{"formula": "MgTi3N4", "sg": "Cmmm", "xc": "PBEsol+DMFT at 600 K, paramagnetic", "DMFT quasiparticle mass enhancement m*/mb": 1.18, "γ per formula unit (DMFT) [mJ/(mol K²)]": 6.8, "instantaneous on-site magnetic moment m_inst (DMFT) [Bohr magnetons]": 1.401, "DMFT persistent local moment [Bohr magnetons]": 0.09, "PM-state E_gap (DMFT) [eV]": 0.0}
{"formula": "Sc4TaN5", "sg": "Immm", "xc": "r²SCAN+DMFT at 600 K, paramagnetic", "DMFT quasiparticle mass enhancement m*/mb": 1.04, "γ per formula unit (DMFT) [mJ/(mol K²)]": 3.7, "instantaneous on-site magnetic moment m_inst (DMFT) [Bohr magnetons]": 1.514, "DMFT persistent local moment [Bohr magnetons]": 0.09, "PM-state E_gap (DMFT) [eV]": 0.0}
{"formula": "perovskite CdVO3", "xc": "PBEsol+DMFT at 600 K, paramagnetic", "DMFT quasiparticle mass enhancement m*/mb": 2.13, "γ per formula unit (DMFT) [mJ/(mol K²)]": 16.3, "maximum DMFT instantaneous local moment √⟨m_z²⟩ [Bohr magnetons]": 1.58, "DMFT long-time local moment along one axis in the paramagnetic state, maximum over sites [Bohr magnetons]": 0.62, "DMFT band gap in the paramagnetic phase [eV]": 0.0}
{"formula": "Ca3Ta5O15", "sg": "P4/mbm", "xc": "PBEsol+DMFT at 600 K, paramagnetic", "DMFT quasiparticle mass enhancement m*/mb": 1.08, "γ per formula unit (DMFT) [mJ/(mol K²)]": 8.6, "instantaneous on-site magnetic moment m_inst (DMFT) [Bohr magnetons]": 1.339, "DMFT persistent local moment [Bohr magnetons]": 0.08, "PM-state E_gap (DMFT) [eV]": 0.0}
{"formula": "rutile niobium(IV) oxide", "xc": "PBEsol+DMFT at 600 K, paramagnetic", "DMFT quasiparticle mass enhancement m*/mb": 1.20, "γ per formula unit (DMFT) [mJ/(mol K²)]": 4.3, "instantaneous on-site magnetic moment m_inst (DMFT) [Bohr magnetons]": 1.439, "DMFT persistent local moment [Bohr magnetons]": 0.14, "PM-state E_gap (DMFT) [eV]": 0.0, "measured": "NbO2 (I41/a): band gap 0.88 eV"}
{"formula": "CaNbO3", "sg": "Pnma", "xc": "PBEsol+DMFT at 600 K, paramagnetic", "DMFT quasiparticle mass enhancement m*/mb": 1.36, "γ per formula unit (DMFT) [mJ/(mol K²)]": 7.5, "instantaneous on-site magnetic moment m_inst (DMFT) [Bohr magnetons]": 1.497, "DMFT persistent local moment [Bohr magnetons]": 0.28, "PM-state E_gap (DMFT) [eV]": 0.0}
{"formula": "ScTi3N4", "sg": "Cmmm", "xc": "r²SCAN+DMFT at 600 K, paramagnetic", "DMFT quasiparticle mass enhancement m*/mb": 1.18, "γ per formula unit (DMFT) [mJ/(mol K²)]": 8.2, "instantaneous on-site magnetic moment m_inst (DMFT) [Bohr magnetons]": 1.409, "DMFT persistent local moment [Bohr magnetons]": 0.11, "PM-state E_gap (DMFT) [eV]": 0.0}
{"formula": "CuRuO4", "sg": "Pnc2", "xc": "r²SCAN+DMFT at 600 K, paramagnetic", "DMFT quasiparticle mass enhancement m*/mb": 1.37, "γ per formula unit (DMFT) [mJ/(mol K²)]": 9.0, "maximum DMFT instantaneous local moment √⟨m_z²⟩ [Bohr magnetons]": 1.77, "DMFT long-time local moment along one axis in the paramagnetic state, maximum over sites [Bohr magnetons]": 0.40, "PM-state E_gap (DMFT) [eV]": 0.0}
{"formula": "Sr4Nb3O10", "sg": "I4/mmm", "xc": "PBEsol+DMFT at 600 K, paramagnetic", "DMFT quasiparticle mass enhancement m*/mb": 1.26, "γ per formula unit (DMFT) [mJ/(mol K²)]": 15.3, "maximum DMFT instantaneous local moment √⟨m_z²⟩ [Bohr magnetons]": 1.50, "DMFT long-time local moment along one axis in the paramagnetic state, maximum over sites [Bohr magnetons]": 0.26, "PM-state E_gap (DMFT) [eV]": 0.0}
{"formula": "Ba2NbO4", "sg": "I4/mmm", "xc": "r²SCAN+DMFT at 600 K, paramagnetic", "DMFT quasiparticle mass enhancement m*/mb": 1.44, "γ per formula unit (DMFT) [mJ/(mol K²)]": 11.7, "instantaneous on-site magnetic moment m_inst (DMFT) [Bohr magnetons]": 1.467, "DMFT persistent local moment [Bohr magnetons]": 0.37, "PM-state E_gap (DMFT) [eV]": 0.0}
{"formula": "delta′-dititanium nitride", "xc": "PBEsol+DMFT at 600 K, paramagnetic", "DMFT quasiparticle mass enhancement m*/mb": 1.19, "γ per formula unit (DMFT) [mJ/(mol K²)]": 3.7, "instantaneous on-site magnetic moment m_inst (DMFT) [Bohr magnetons]": 1.556, "DMFT persistent local moment [Bohr magnetons]": 0.06, "PM-state E_gap (DMFT) [eV]": 0.0}
{"formula": "LiV2N3", "sg": "C2/m", "xc": "PBEsol+DMFT at 600 K, paramagnetic", "DMFT quasiparticle mass enhancement m*/mb": 1.27, "γ per formula unit (DMFT) [mJ/(mol K²)]": 8.4, "instantaneous on-site magnetic moment m_inst (DMFT) [Bohr magnetons]": 1.657, "DMFT persistent local moment [Bohr magnetons]": 0.19, "PM-state E_gap (DMFT) [eV]": 0.0}
{"formula": "Ba2IrN2", "sg": "I4/mmm", "xc": "r²SCAN+DMFT at 600 K, paramagnetic", "DMFT quasiparticle mass enhancement m*/mb": 1.22, "γ per formula unit (DMFT) [mJ/(mol K²)]": 15.8, "instantaneous on-site magnetic moment m_inst (DMFT) [Bohr magnetons]": 1.27, "DMFT persistent local moment [Bohr magnetons]": 0.29, "PM-state E_gap (DMFT) [eV]": 0.0}
{"formula": "SnV2O6", "sg": "P-31m", "xc": "PBEsol+DMFT at 600 K, paramagnetic", "DMFT quasiparticle mass enhancement m*/mb": 2.30, "γ per formula unit (DMFT) [mJ/(mol K²)]": 55.7, "instantaneous on-site magnetic moment m_inst (DMFT) [Bohr magnetons]": 1.557, "DMFT persistent local moment [Bohr magnetons]": 0.71, "PM-state E_gap (DMFT) [eV]": 0.0}
{"formula": "ZnTi6N4", "sg": "Cmcm", "xc": "r²SCAN+DMFT at 600 K, paramagnetic", "DMFT quasiparticle mass enhancement m*/mb": 1.18, "γ per formula unit (DMFT) [mJ/(mol K²)]": 13.9, "instantaneous on-site magnetic moment m_inst (DMFT) [Bohr magnetons]": 1.572, "DMFT persistent local moment [Bohr magnetons]": 0.11, "PM-state E_gap (DMFT) [eV]": 0.0}
{"formula": "strontium nickelate", "sg": "Pm-3m", "xc": "r²SCAN+DMFT at 600 K, paramagnetic", "DMFT quasiparticle mass enhancement m*/mb": 1.07, "γ per formula unit (DMFT) [mJ/(mol K²)]": 1.0, "instantaneous on-site magnetic moment m_inst (DMFT) [Bohr magnetons]": 1.186, "DMFT persistent local moment [Bohr magnetons]": 0.00, "PM-state E_gap (DMFT) [eV]": 0.0}
{"formula": "NiIrO4", "sg": "Cmmm", "xc": "PBEsol+DMFT at 600 K, paramagnetic", "DMFT quasiparticle mass enhancement m*/mb": 2.23, "γ per formula unit (DMFT) [mJ/(mol K²)]": 33.3, "instantaneous on-site magnetic moment m_inst (DMFT) [Bohr magnetons]": 1.535, "DMFT persistent local moment [Bohr magnetons]": 1.00, "PM-state E_gap (DMFT) [eV]": 0.0}